Q: What does HISS give for a Cl_Si center in elemental silicon-I (M_tot = 1 μ_B at q = +2, M_tot = 0 μ_B at q = +1) (remark: the spin is unsure; may be a broken-symmetry spin state; such values missed their lab check)?
A: The vertical photoluminescence energy for electron capture at charge +2 is 0.98 eV, the vertical electron photoionization energy of the defect in charge state +1 is 1.30 eV, the E_em for hole capture at q = +1 (vertical, if radiative) is 0.12 eV and the vertical photoionisation energy for hole release from charge state +2 is 0.45 eV.

Task: estimate the DD-r²SCAN result for a S_O center in monoclinic hafnium dioxide (O site with 3 Hf ligands, mean bond length 2.08 Å, net spin moment 0 μB when the charge is 0 and 1 μB when it is -1) (remark: the host also self-traps holes; such values missed their lab check).
Answer: E_em for hole capture at q = -1 (vertical, if radiative) 5.12 eV

Task: estimate the DD-r²SCAN result for Ag on Ga's site in InGaZnO4 (P2/m) (with its cations ordered, net spin 1 μB at charge +1 and 0 μB at charge 0) (remark: such values missed their lab check).
Answer: vertical photoluminescence energy for electron capture at charge +1 2.04 eV, vertical electron photoionization energy of the defect in charge state 0 4.07 eV and vertical photoionisation energy for hole release from charge state +1 2.05 eV

Task: estimate the DD-r²SCAN result for the V_Si-V_O complex in quartz (silicon(IV) oxide) (P3221) (spin state with total moment 0 μB for defect charge +2 and 1 μB for defect charge +1, metastable form of the defect at charge +1) (remark: one charge is never the lowest (negative U); such values missed their lab check).
Answer: vertical photoluminescence energy for electron capture at charge +2 2.56 eV, vertical electron photoionization energy of the defect in charge state +1 7.73 eV, E_em for hole capture at q = +1 (vertical, if radiative) 2.85 eV and vertical photoionisation energy for hole release from charge state +2 8.02 eV

Q: What does HSE06 hybrid DFT give for Zn on Si's site in Si2N2O (Cmc21) (net spin 2 μB at charge 0 and 1 μB at charge -1, in a metastable form at charge -1) (remark: such energies were too low in their lab check)?
A: The vertical photoluminescence energy for electron capture at charge 0 is 4.49 eV, the vertical electron photoionization energy of the defect in charge state -1 is 6.14 eV, the E_em for hole capture at q = -1 (vertical, if radiative) is 0.45 eV and the vertical photoionisation energy for hole release from charge state 0 is 2.10 eV.

Q: What does HISS give for the V_Si-V_Si complex in 4H-carborundum (P63mc) (on two quasi-cubic Si lattice sites, total spin moment 2 μB in the 0 charge state and 3 μB in the -1 charge state) (remark: the same atoms are lower as another defect; the spin is unsure; may be a broken-symmetry spin state; such values missed their lab check)?
A: The vertical photoluminescence energy for electron capture at charge 0 is 1.06 eV, the vertical electron photoionization energy of the defect in charge state -1 is 2.09 eV, the E_em for hole capture at q = -1 (vertical, if radiative) is 1.59 eV and the vertical photoionisation energy for hole release from charge state 0 is 2.62 eV.

Q: What does HSE06 hybrid DFT give for a Mo_i center in hexagonal gallium mononitride (M_tot = 3 μ_B at q = +3, M_tot = 2 μ_B at q = +2) (remark: such energies were too low in their lab check)?
A: The vertical photoluminescence energy for electron capture at charge +3 is 0.95 eV, the vertical electron photoionization energy of the defect in charge state +2 is 2.37 eV, the E_em for hole capture at q = +2 (vertical, if radiative) is 0.84 eV and the vertical photoionisation energy for hole release from charge state +3 is 2.26 eV.

Q: What does HISS give for an As_O center in monoclinic gallia (3-coordinate O site, mean O–Ga bond length 1.87 Å, spin-only moments 1 μB (charge +2) and 0 μB (charge +1), charge +2 in a higher-lying local minimum) (remark: one charge is never the lowest (negative U); such values missed their lab check)?
A: The vertical photoluminescence energy for electron capture at charge +2 is 2.29 eV and the vertical electron photoionization energy of the defect in charge state +1 is 4.81 eV.